Formula, System, Theory, Nearest-neighbor C-W distance (shortest) [angstrom], Bader-analysis charge state of the carbon solute (negative = electrons gained) [e], Dilation normal to the GB plane relative to the clean GB [angstrom]
C at the Σ5 (310)[001] symmetric tilt grain boundary in bcc W, "interstitial dopant, areal concentration 1.26×10¹⁸ m⁻²", r2SCAN, 2.25, -1.60, 0.03